Calculated properties

Task: estimate the LAK on r2SCAN geometries result for a Zn atom (bonded to 5 O; 3.37 Å from the defect) at interstitial H (charge -1; as H on metal; nearest metals Ga at 1.6 Å, Ga at 2.7 Å, Ga at 3.2 Å, Ga at 3.2 Å and Zn at 3.4 Å) in amorphous Ga-Zn oxide (Ga:Zn = 5:1) (remark: such values missed their lab check; a learned potential made the glass; usually not the lowest form at this charge; includes a lasting rearrangement of the glass).
Answer: ⁶⁷Zn quadrupole coupling C_Q (eQV_zz/h) 20.0 MHz

Q: What does r2SCAN ΔSCF on HSE06 geometries give for a Si atom (bonded to 3 O at 1.63 to 1.65 Å and 1 Si at 2.50 Å; 1.2 Å from the defect's centre; 3.8 Å into the amorphous SiO2 from the interface) at an O vacancy (charge 0; 2.9 Å into the amorphous SiO2 from the interface) in a stack of amorphous Al2O3 on amorphous SiO2 (remark: atoms' shifts narrowly missed their lab check; one small model of the interface; the frozen core made Si's shifts 12% too large in test molecules)?
A: The core-level shift (CLS) of Si 2p from its mean binding energy inside the pristine (defect-free) amorphous SiO₂ is -0.62 eV.

Task: estimate the r2SCAN+rVV10 result for the band of the Hf-O stretch of OH bonded to two Hf (mixed with the bend of OH bonded to two Hf; the higher in wavenumber of 2 such; one mode per cell) at the reacting site after the step O-H* + HfBr4 → O-HfBr3* + HBr on hydroxylated m-HfO₂(-111) (2.3 terminal OH and 2.3 μ-OH per nm²) (1.3 nm² cell) (remark: the product may have lower forms).
Answer: bond length averaged over the stretching bonds 2.048 Å and k∥ (Cartesian, interatomic, along the bond) 11.5 eV/Å²

Task: estimate the HSE06 ΔSCF result for an O atom (bonded to 1 H at 1.00 Å, 1 Ga at 1.87 Å and 1 In at 2.13 Å; bonded to the added H; 2.5 Å into the amorphous InGa3Zn2O8 from the interface) at a Ga vacancy with added H (charge -2; 3.0 Å into the amorphous InGa3Zn2O8 from the interface) in a stack of a-HfO₂/a-InGa₃Zn₂O₈ stack (remark: atoms' shifts narrowly missed their lab check; one small model of the interface; includes a wider rearrangement of the stack; an unsure alignment).
Answer: core-level shift (CLS) of O 1s from its mean binding energy inside the pristine (defect-free) amorphous InGa₃Zn₂O₈ 0.78 eV

Q: What does DFT-r2SCAN give for the Y-C pair (Y(Al)–C(N)) in 2H-AlN (charge +3, C1 symmetry) (remark: the structure may be metastable in r2SCAN)?
A: The C–N bond length at the defect is 1.397 Å and the net spin magnetic moment is 0 μB.

Q: What does r2SCAN + a Boltzmann size-effect model give for monoclinic CoGe ((001) top surface, current along [010], single crystal with fully diffuse surfaces) (remark: not checked against measurements; its bulk resistivity comes from a calculation that missed its lab check)?
A: The resistivity of a 5 nm wide square wire at 295 K is 10.9 uOhm cm, the resistivity of a 10 nm wide square wire at 295 K is 8.49 uOhm cm and the resistivity of a 20 nm wide square wire at 295 K is 7.28 uOhm cm.

Task: estimate the optB88-vdW//rev-vdW-DF2 result for MoBr₄ adsorbed on Al-precovered Mo(110) with 14.3 Al atoms per nm² (1.12 nm² cell) (remark: the same calculation in rev-vdW-DF2 missed its lab check on clean surfaces; it may split as it lands; an adsorbed state may be short-lived; the clean surface was searched harder than the layer).
Answer: adsorption energy relative to that on the clean surface (positive = destabilized) 2.56 eV

Task: estimate the RPBE result for Ru dopant at the coincident-lattice interphase boundary between Rh(111) and body-centred cubic Ta(110) (one solute atom per 0.75 nm², matched at 6:5 surface cells, rotated by 19.5°, Ta strained by -0.4% and -2.4%) (remark: not checked against measurements; an idealized interface, with no sites tried inside the Ta).
Answer: segregation energy at the most stable site, relative to a substitutional site in bulk Rh (negative = favorable segregation) 0.06 eV

Task: estimate the harmonic transition-state theory on RPBE//rev-vdW-DF2 result for the reaction Ta(N(CH3)2)5* + H* → Ta(N(CH3)2)4* + HN(CH3)2* on N-terminated ε-TaN(10-11) (remark: the barrier may be far too high, as the path may not begin at the reactant's lowest pose; only an estimate, as no saddle converged).
Answer: log10 of the forward rate constant in s⁻¹ at 200 °C, per site at unit coverages -2.5, log10 of the forward rate constant in s⁻¹ at 300 °C, per site at unit coverages 0.4, log10 of the forward rate constant in s⁻¹ at 400 °C, per site at unit coverages 2.5 and lg(k_rev/s⁻¹) at 300 °C, site-normalised, unit coverages -17.8

Q: What does PBEsol on rescaled r2SCAN geometries give for S trapped at a vacancy of Ni in Ni3Al (Pm-3m) (S next to 8 Ni and 4 Al, including the vacancy's formation, S taken from S2 gas, removed Ni referred to the pure element) (remark: not checked against measurements; run without spin, though r2SCAN would give the crystal moments)?
A: The dissolution energy neglecting zero-point vibrations is -0.77 eV and the heat of solution with the ZPE correction calculated in r2SCAN is -0.76 eV.

Task: estimate the r2SCAN ΔSCF on r2SCAN+rVV10 geometries result for a C atom (in C4H10Ga; bonded to 3 H and C; C-C 1.54 Å) of the adsorbed product of the step O-H* + GaEt3 → O-GaEt2* + C2H6 on hydroxylated β-Ga₂O₃(010) (5.8 terminal OH/nm², 5.8 bridging OH/nm²) (coverage 0.73 per nm²) (remark: its lab check passed, but had no case like this; the product may have lower forms).
Answer: C 1s binding energy (referenced to the vacuum level of the adsorbate-free surface, calibrated to one measured line) 289.52 eV

Q: What does DFT-r2SCAN give for Cr replacing Ge at a full screw dislocation in Ge (Fd-3m, No. 227) (Burgers vector 1/2⟨110⟩, line along ⟨110⟩, core structure: glide set, reconstructed with a double period, one defect per 16.1 Å of line)?
A: The nearest-neighbour distance of Cr in the bulk, charge state -1 is 2.43 Å, the net charge on the chromium atom from Löwdin population analysis, for the bulk defect with total charge -1 is 0.81 e and the Hirshfeld-projected atomic moment of chromium in the bulk for defect charge -1 is 3.24 μB.

Q: What does HSE06 ΔSCF on r2SCAN+rVV10 geometries give for a Cl atom (bonded to Hf, and to Si of the surface; Cl-Hf 2.65 Å, Cl-surface Si 2.21 Å) of intact adsorbed HfCp2Cl2 on dried a-SiO₂ with strained, exposed Si atoms and 1.4 free OH groups per nm² (coverage 0.69 per nm²) (remark: its lab check passed, but had no case like this; one small patch, and a learned potential made the glass; the surface is metastable, as it has a lower form)?
A: The Cl 2p3/2 binding energy (referenced to the vacuum level of the adsorbate-free surface, calibrated to one measured line) is 206.01 eV.

Q: What does DD-RSH-CAM give for Rh on Zn's site in MgZnO2 (Pmc21) (an ordered alloy) (remark: a further charge may be stable)?
A: The highest stable charge q is 3 e and the lowest charge state that is stable is -1 e.

Q: What does HSE06 on r2SCAN geometries give for a Zn atom (bonded to 4 O at 1.93 to 2.09 Å) in amorphous In-Zn oxide (In:Zn = 2:1) (defect-free, quenched sample 5) (remark: such values missed their lab check; a learned potential made the glass)?
A: The ⁶⁷Zn quadrupole coupling C_Q (eQV_zz/h) is 29.0 MHz.

Q: What does PBEsol ΔSCF on HSE06 geometries give for a Zr atom (bonded to 6 O at 2.00 to 2.40 Å and 1 Al at 3.20 Å; 2.0 Å from the defect's centre; 0.4 Å into the amorphous ZrO2 from the interface) at an O vacancy (charge +1; spin moment 1 μB; 0.5 Å into the amorphous Al2O3 from the interface) in a stack of a-ZrO₂/a-Al₂O₃ stack (remark: atoms' shifts narrowly missed their lab check; one small model of the interface)?
A: The initial-state Zr 3d binding energy shift relative to the same atom in the defect-free structure is 0.20 eV and the final-state term of ΔEB(Zr 3d) relative to the same atom in the defect-free model is -0.40 eV.

Q: What does TASK on r2SCAN geometries give for GaAs (F-43m) with Ca replacing 3.12% of the Ga atoms (6.9×10²⁰ cm⁻³) (periodic array of neutral dopants, at the undoped r2SCAN lattice, no spin-orbit coupling) (remark: not checked against measurements)?
A: The hole Fermi energy measured down from the top of the valence band is 0.170 eV and the CBM position above EF is 1.687 eV.

Q: What does B3LYP-D4/C-PCM give for the second transition state in the aqueous cleavage of the Si-O bond of Si(CH3)3-OH (a cluster model of a low-k organosilicate) by water (helped by H3PO4) (3 further explicit waters, etchant at 1 mol/L, associative path; at this point: Si-O breaks and H transfer)?
A: The length of the Si–O bond to the leaving group is 2.357 Å and the absolute value of the imaginary frequency is 86 cm⁻¹.

Task: estimate the r2SCAN+rVV10 on rev-vdW-DF2 geometries result for an ordered monolayer of the thiol C11H24S (R-SH → RS* + ½ H2, R = undecyl) on Al(111) (clean surface) (3.63 molecules per nm², 1 per cell) (remark: this kind of calculation missed its lab check; such changes were mostly too negative; a thicker slab binds a little more weakly).
Answer: Φ_coated − Φ_uncoated -0.90 eV

Q: What does ωB97M-V//PBE0-D3(BJ) give for the gas-phase reaction Ag(hfac)(PF3) → Ag(hfac) + PF3 (hfac: hexafluoroacetylacetonato) (remark: not checked against measurements)?
A: The free energy change ΔG for the reaction at 500 K, 1 bar is 6 kJ/mol and the free energy change ΔG for the reaction at 700 K, 1 bar is -29 kJ/mol.

Q: What does harmonic transition-state theory on RPBE//rev-vdW-DF2 give for the reaction RuCp2* → Ru(cyclo[CCHCHCHCH])(Cp)* + H* on Al/Ru-terminated RuAl(110) (remark: an adsorbate's ring lies on the surface, and has nearly left its metal)?
A: The lg(k_rev/s⁻¹) at 300 °C, site-normalised, unit coverages is -0.1.

Q: What does DFT-r2SCAN give for an O atom (bonded to 1 Ga and 3 Zn; 3.08 Å from the defect) at an O vacancy (charge 0; the missing O was bonded to 4 Zn; nearest metals Zn at 1.5 Å, Zn at 1.7 Å, Zn at 2.4 Å, Zn at 2.9 Å and Zn at 3.0 Å) in amorphous Ga-Zn oxide (Ga:Zn = 1:5) (remark: not checked against measurements; a learned potential made the glass; includes a lasting rearrangement of the glass; with the core hole its sign may differ)?
A: The initial-state contribution to the O 1s binding energy shift from the average over O atoms in the defect-free film is 0.06 eV and the O 1s binding energy shift without final-state effects, relative to the same atom in the absence of the defect is 0.19 eV.

Q: What does PBEsol ΔSCF on r2SCAN geometries give for Si on C's site next to interstitial F in 4H-SiC (P63mc) (4H polytype, charge +1, on the C site with 4 Si at 1.89 Å, atom: C with 5 Si at 1.92 to 2.38 Å, 4.0 Å from the defect) (remark: such values missed their lab check)?
A: The C 1s XPS chemical shift vs. the equivalent site in the defect-free crystal is 0.73 eV and the ΔEB(C 1s) relative to the perfect-crystal C site average is 0.76 eV.

Q: What does rev-vdW-DF2 give for an ordered monolayer of the phosphonic acid C12H27O3P (R-PO(OH)2 → RPO3H* + ½ H2, R = dodecyl) on Pd(111) (clean surface) (5.09 molecules per nm², 1 per cell) (remark: this kind of calculation missed its lab check; r2SCAN+rVV10's magnetism here may be an artefact)?
A: The monolayer thickness (top atom of the uncoated surface to top atom of the molecules, excluding H) is 16.2 Å.